Simulation summary

Within ωB97X-D3(BJ), the product complex of the gas-phase ligand exchange InCp + AlCl3 → InCl + AlCpCl2 (singlet) is found to have an entropy minus the summed entropies of the isolated reactants, all at 1 bar and 298 K of -146.5 J/(mol K), a length of the additional In-Cl bond between the two reactants of 2.88 Å, an In-Cl MBO (additional reactant–reactant bond) of 0.28 and a Hirshfeld group charge Q of the atoms originating from the first reactant of 0.30 e. A surface O atom (bonded to Si, and to Hf of the adsorbate; 0.3 Å below the adsorbate-free surface's top heavy atom) beside the adsorbed product of the step O-HfI3* + H2O → O-HfI2(OH)* + HI (earlier: HfI4 binds at O-H and loses I as HI) on (101) face of alpha-cristobalite SiO<sub>2</sub> carrying 4.9 hydroxyls per square nanometre as single silanols (0.61 nm⁻² coverage) was studied in r2SCAN on r2SCAN+rVV10 geometries (remark: the product may have lower forms), where its ground-state partial charge on O from Bader analysis equals -1.42 e and its net Bader charge of the core-ionized oxygen atom, core-hole charge included equals -0.82 e. An O atom (bonded to 2 Ga and 1 Zn; 3.13 Å from the defect) at interstitial H (charge +1; as a hydroxyl; nearest metals Zn at 2.3 Å, Zn at 2.4 Å, In at 2.5 Å, Ga at 2.7 Å and Ga at 3.4 Å) in a-InGaZnO<sub>4</sub> (low density, 5.53 g/cc) was studied in LAK on r2SCAN geometries (remark: such values missed their lab check; a learned potential made the glass), where its ¹⁷O C_Q equals 5.11 MHz. Ta-decorated Σ5 (310)[001] symmetric tilt GB in face-centred cubic Cu (substitutional at Cu site, 1.24 solute atoms/nm²) was studied in LAK + Landauer transport (remark: the same calculation in r2SCAN missed its lab check on pure metals' clean boundaries; may not be converged), where its increase in resistance-area product over the clean boundary equals 0.198 fΩ m², its RA product equals 0.355 fΩ m², its average electron reflection coefficient equals 28.8 % and its ballistic Landauer conductance per unit area equals 0.8122 ×10¹⁵ S/m². the gas-phase dissociation WMe3 → WMe2 + CH3 was studied in CCSD(T)//ωB97X-D3(BJ) (remark: not checked against measurements), where its BDE at 0 K equals 2.94 eV. An In atom (bonded to 6 O; 3.82 Å from the defect) at an O vacancy (charge +2; the missing O was bonded to 1 In and 2 Ga; nearest metals Ga at 2.0 Å, Ga at 2.1 Å, In at 2.2 Å, Ga at 3.2 Å and In at 3.2 Å) in amorphous indium gallium oxide with an atomic In:Ga ratio of 3:1 was studied in r²SCAN (remark: not checked against measurements; a learned potential made the glass; without the cell's charged background, about 0.2 eV higher per unit of positive charge; with the core hole its sign may differ), where its ΔE<sub>B</sub>(In 1s, initial state) with respect to the pristine-film In average equals -0.03 eV and its initial-state contribution to the In 1s binding energy shift, referenced to the same atom with no defect present equals 0.00 eV. Within ωB97M-V//r2SCAN+rVV10, the reaction N-H* + SiMe3(NMe2) → N-SiMe3* + HNMe2 (SiMe3(NMe2) = (dimethylamino)trimethylsilane) on AlN(0001) with θ(NH<sub>2</sub>) = 0.75 and θ(NH<sub>3</sub>) = 0.25 per top-layer Al atom (lateral cell area: 1.00 nm²) (remark: r2SCAN+rVV10 missed its lab check on barriers; a lower path may exist; the polar slab has an unscreened field) is found to have a reaction barrier from the adsorbed state of 2.67 eV and an E<sub>TS</sub> − E(separated reactants) of 2.00 eV. Within r2SCAN+rVV10, a single Mo adatom on Ru(0001) with Ti in a quarter of its top layer (remark: the added element's arrangement is assumed) is found to have a minimum adatom–Ru distance in the ground-state adsorption geometry of 2.34 Å, a vertical adatom height in the most favourable adsorption site, referenced to the clean surface's outermost atom of 1.60 Å, a net atomic charge from Bader analysis at the most stable site of 0.38 e and a Hirshfeld spin moment (absolute value) of the adsorbed atom at its global-minimum adsorption site of 0.00 Bohr magnetons. Ge on Al's site next to a vacancy of Al in α-Al2O3 [R-3c] (in the lowest form on its migration path) was studied in r²SCAN (remark: a rival form or path lies close; not checked against measurements), where its relaxation volume in charge state -2 with the Fermi level at the valence band maximum equals 5.8 Å³ and its trace of the relaxation volume tensor for q = -2, E<sub>F</sub> at the CBM equals -10.1 Å³. Within PBEsol on r2SCAN+rVV10 geometries, SrHfO<sub>3</sub> perovskite with 1 Ca on Hf sites and 1 oxygen vacancy per 8 f.u. (lowest-energy configuration found, zero stress, space group P1, pseudocubic axes with a ≤ b ≤ c) (remark: not checked against measurements) is found to have a mean Z*<sub>aa</sub>(Ca) of 2.13 e, a mean Ca BEC along b of 2.94 e, a mean Born effective charge Z*<sub>cc</sub> of Ca of 2.89 e, a mean Z*<sub>aa</sub>(O) of -2.60 e, a mean O BEC along b of -2.65 e and a mean Born effective charge Z*<sub>cc</sub> of O of -2.64 e. An In atom (bonded to 6 O; to 5 O without the defect; 2.84 Å from the defect) at interstitial H (charge -1; as a hydroxyl; nearest metals In at 2.5 Å, In at 2.8 Å, In at 2.8 Å, Ga at 2.8 Å and Zn at 2.9 Å) in amorphous 10:1:1 indium-gallium-zinc oxide was studied in r²SCAN (remark: such values missed their lab check, which had only other elements; a learned potential made the glass; it may ionize in a larger cell; metals trap two of the electrons, and in HSE06 such forms are almost never as stable as charge +1; includes a lasting rearrangement of the glass), where its ¹¹⁵In NQCC (C_Q) equals -98 MHz and its quadrupolar asymmetry equals 0.82. Within r2SCAN+rVV10, a surface N atom (bonded to 2 H and Si, and to Ga of the adsorbate; 0.9 Å below the adsorbate-free surface's top heavy atom) beside intact adsorbed GaMe3 on amorphous Si<sub>3</sub>N<sub>4</sub> with NH<sub>2</sub> and NH surface densities of 4.3 and 4.3 nm⁻², respectively (0.86 nm⁻² coverage) (remark: one small patch, and a learned potential made the glass; the surface is metastable, as it has a lower form) is found to have a d_N-H of 1.02 Å, a d_N-Si of 1.80 Å and a substrate–adsorbate bond distance d(N–Ga) of 2.15 Å. The reaction SiH4(g) → SiH3* + H* (dissociative adsorption; SiH3 goes to the P atom and H to the In atom) at two bonded surface atoms (bare In and bare P) on clean InP(110) (1.47 nm² cell) was studied in r2SCAN+rVV10 (remark: charges from the smooth valence density), where its total Bader charge of the atoms that came from the gas (at the transition state) equals -0.03 e and its total Bader charge of the atoms that came from the gas (with the products adsorbed) equals 0.21 e. Within LDA, tetragonal PbTiO3 [P4mm] (remark: the same calculation in r2SCAN+rVV10 missed its lab check; functionals give different forms of the perovskite cell; the cell is polar, so this may be a frozen ferroelectric's response) is found to have a static dielectric constant ε<sub>0</sub> (at 0 K) of 124. polar o-Hf<sub>0.5</sub>Zr<sub>0.5</sub>O<sub>2</sub> co-doped with cation-site Nb (6.25%) and anion-site N (3.12%) (zero external stress, single Hf<sub>15</sub>Zr<sub>15</sub>Nb<sub>2</sub>O<sub>62</sub>N<sub>2</sub> SQS cell, concerted ferroelectric switching via tetragonal geometry) was studied in r2SCAN+rVV10 (remark: this method missed its lab check; real films switch at far lower fields), where its forward-switching intrinsic E<sub>c</sub>, from the steepest gradient of the energy–polarization path equals 11.6 MV/cm and its intrinsic switching field from the maximum slope of the energy path, backward equals 13.8 MV/cm. Within PBEsol, the band of the Si-B stretch of BH3 bonded to Si (mixed with the motion of the slab's own bonds; one mode per cell) at the reacting site after the step B2H6(g) → BH3* + BH3(g) (at an adatom and the nearest rest atom (bare Si and bare Si)) on clean Si(111)-2×2 with adatoms (1.5 nm² cell) (remark: the product may have lower forms) is found to have a d<sub>avg</sub> of the bonds involved in the stretching mode of 2.002 Å. the breaking of the Sn-O bond in a cluster model of SnO<sub>2</sub>, Sn(OH)<sub>3</sub>-OSn(OH)<sub>3</sub>, by aqueous H<sub>2</sub>O<sub>2</sub> along a pathway that preserves the latter's O-O bond (3 extra explicit H2O, [etchant] = 1 M, incoming ligand coordinates to the metal first) was studied in ωB97M-V/C-PCM//B3LYP-D4 (remark: this method missed its lab check; the change with temperature is unreliable; the metal has fewer neighbors than in many solids, so may react far more easily than its film; the metal may hold too few waters; ωB97M-V's barriers on metals are below measured ones; forms with a further bridge, which can be much lower, were left out), where its log10 of the Eyring rate constant per bond (s⁻¹) at 80 °C and 1 M etchant equals 4.2. Within r2SCAN+rVV10, a vacuum-separated HfO<sub>2</sub> (001) slab containing 5 cation planes and constructed from the nonpolar orthorhombic structure (space group Pbcn) (indices defined for lattice constants 4.9, 5.7, 5.2 Å, nothing adsorbed) (remark: not checked against measurements) is found to have an average Bader charge per cation in cation layer 1 from each surface, both sides averaged of 2.60 e, an average Bader charge per cation in cation layer 2 from each surface, both sides averaged of 2.66 e and an average Bader charge per cation in cation layer 3 from each surface, both sides averaged of 2.67 e. the bcc Mo Σ5 (210)[001] symmetrical tilt grain boundary containing B (1.13 at/nm² of solute) was studied in RPBE (remark: the same calculation in r2SCAN missed its lab check), where its lowest segregation energy E<sub>seg</sub>,min with respect to the most stable solute site in bulk Mo (negative if bound) equals -3.00 eV. the oxidation of the Si-Ge bond in the SiGe cluster model SiH(GeH<sub>3</sub>)<sub>2</sub>-GeH<sub>3</sub> by aqueous peracetic acid (with 3 extra explicit solvent waters and 1 molar etchant, an alternative (concerted oxidation) to the lowest-lying pathway found) was studied in LC-ωPBE-D3(BJ)/SMD//B3LYP-D4 (remark: this method missed its lab check; ωB97M-V's barriers for Ge and SiGe are far above those from measured etch rates), where its free energy of activation ΔG<sub>act</sub> (25 °C, max. rise from reactants or any prior minimum) equals 142.6 kJ/mol. the gas-phase protolysis MoCp(CO)2(NO) + CH3OH → Mo(CH3O)(CO)2(NO) + CpH was studied in r2SCAN-D4//ωB97X-D3(BJ) (remark: the same calculation in ωB97M-V missed its lab check on transition metals' reaction enthalpies), where its reaction enthalpy ΔH<sub>r</sub> (298 K) equals 120.5 kJ/mol. EtSH adsorbed on hydroxylated bixbyite In2O3(111), with 3.4 bridging OH per nm² (coverage 0.56 per nm², intact) was studied in RPBE-D3//r2SCAN+rVV10 (remark: not checked against measurements; at best metastable, as a reacted form is lower in r2SCAN+rVV10), where its adsorbate binding energy E<sub>b</sub> (more negative = stronger binding) equals -0.71 eV. Within LC-ωPBE-D3(BJ)/SMD//B3LYP-D4, the aqueous reaction HCl + Si(OH)2(GeH3)2 → SiCl(OH)2(GeH3) + GeH4 (undissociated molecules at 1 mol/L in pure water, no explicit solvent) (remark: checked against only a few measurements) is found to have a ΔG at 25 °C of -97.6 kJ/mol. the reaction Ru(dmbd)* → Ru(CH3C(CH2)C(CH2)CH2)* + H* on Ru/Si-terminated CsCl-type RuSi(110) (dmbd: 2,3-dimethylbutadiene) was studied in optB88-vdW//rev-vdW-DF2 (remark: the same calculation in rev-vdW-DF2 missed its lab check; the barrier may be too low, as DFT didn't follow the whole path), where its activation energy (E<sub>a</sub>) relative to the adsorbed reactant state equals 1.15 eV. Within a collision-limit estimate on CCSD(T)//PBE0-D3(BJ), the gas-phase reaction ReCp(CO)2(PH3) → ReCp(CO)(PH3) + CO (remark: not checked against measurements; a ground state's spin is unsure) is found to have a log10(k∞,max/s⁻¹) at 200 °C of -13.3, a log10(k∞,max/s⁻¹) at 300 °C of -7.7 and a log10(k∞,max/s⁻¹) at 400 °C of -3.9. Within r2SCAN-D4//ωB97X-D3(BJ), gaseous Nb(NtBu)Cl2 (name: (tert-butylimido)dichloroniobium) (remark: not checked against measurements) is found to have a vertical IE of 7.92 eV, an adiabatic ionization energy (AIE) of 7.48 eV and a vertical electron affinity EA_v of 1.30 eV. Within HSE06 on r2SCAN geometries, a Zn atom (bonded to 4 O; 3.33 Å from the defect) at an O vacancy (charge 0; the missing O was bonded to 1 In and 3 Zn; nearest metals Zn at 1.7 Å, Zn at 1.8 Å, Zn at 2.1 Å, In at 2.2 Å and Zn at 2.9 Å) in amorphous indium zinc oxide with an atomic In:Zn ratio of 1:5 (remark: such values missed their lab check; a learned potential made the glass; it may ionize in a larger cell) is found to have a ⁶⁷Zn C_Q of 30.2 MHz. Within DD-RSH-CAM, P<sub>O</sub> in cubic SrTiO<sub>3</sub> (remark: an unsure finite-size correction; this method missed its lab check) is found to have a charge-state transition level (+5/+3) referenced to the VBM of 3.21 eV and a charge-state transition level (+5/+3) under the CBM of 1.06 eV. the polar Pca2₁ phase of Hf<sub>0.5</sub>Zr<sub>0.5</sub>O<sub>2</sub> with 6.25 cat.% Cd and compensating vacancies on 3.12% of O sites (fully relaxed, single Hf<sub>15</sub>Zr<sub>15</sub>Cd<sub>2</sub>O<sub>62</sub> SQS) was studied in LDA (remark: not checked against measurements), where its a-axis lattice parameter equals 5.197 Å, its b equals 4.995 Å and its unit-cell edge c equals 5.053 Å. An O atom (bonded to 2 Si at 1.63 to 1.64 Å with an angle of 127°; 7.4 Å into the amorphous SiO2 from the interface) in a stack of SiO2 on Si(001) (model 4) was studied in HSE06 (remark: one small model of the interface), where its IAO partial charge on O in the ground state equals -0.92 e. Within PBEsol, the band of the Si-H stretch of SiH bonded to Ge and two Si (mixed with the Si-H stretch of SiH bonded to two Ge and Si; one mode per cell) on hydrogen-covered (100) face of Si<sub>0.5</sub>Ge<sub>0.5</sub> (2×1 phase, one H bound to each dimer atom) (lateral cell size 1.2 nm²) (remark: not checked against measurements; one random arrangement of the alloy) is found to have an IR band intensity per simulation cell (electric field along the surface normal) of 3.3 km/mol. Pd<sub>Si</sub> in 4H-SiC [P6<sub>3</sub>mc] (ground-state configuration in each charge state) was studied in HSE06 (remark: not checked against measurements), where its formation energy change ΔE<sub>form</sub> of the defect in charge state 0 for a -1.5% hydrostatic change in cell volume equals 138 meV, its formation energy change ΔE<sub>form</sub> of the defect in charge state 0 for a +1.5% hydrostatic change in cell volume equals -134 meV, its formation energy at -2% (001) biaxial strain relative to the unstrained crystal, q = 0 equals 244 meV, its formation energy at +2% (001) biaxial strain relative to the unstrained crystal, q = 0 equals -260 meV, its E<sub>form</sub>(ε = -1%) − E<sub>form</sub>(ε = 0), uniaxial σ ∥ [100], q = 0, lowest-energy orientation equals 1 meV and its E<sub>form</sub>(ε = +1%) − E<sub>form</sub>(ε = 0), uniaxial σ ∥ [100], q = 0, lowest-energy orientation equals -98 meV.